Task: estimate the r2SCAN result for Ge substituted for Cu at the (211) twin boundary of θ-phase CuAl₂ (solute on the Cu site 3.1 Å away from the interface plane, boundary area of 0.74 nm² per solute atom) (remark: not checked against measurements).
Answer: segregation energy relative to a substitutional site in bulk CuAl₂ (negative = favorable segregation) 0.42 eV

Q: What does RPBE give for P in place of Al at the coincident-lattice interface between the Al-terminated (001) face of θ-CuAl₂ and the Ta-terminated (0001) face of WC-type TaN (1 solute per 1.08 nm², 3:15 surface unit cell match, twist angle 15°, TaN strain 0.1% and -3.7%) (remark: not checked against measurements; an idealized interface, with no sites tried inside the TaN)?
A: The minimum segregation energy over all sites, relative to a substitutional site in bulk CuAl₂ (negative if bound) is -0.72 eV.